Computed values

Calculations on the reaction O-H* + Ge2H6 → O-GeH3* + GeH4 on dried amorphous SiO2, with strained, exposed Si and 1.4 free OH per nm² (1.45 nm² cell) with r2SCAN+rVV10 (remark: one patch of a glass that a learned potential made; the slab has a lower form) yield a Bader charge of the reacting O atom at the transition state of -1.46 e and a Bader charge of the reacting H atom at the transition state of 0.53 e.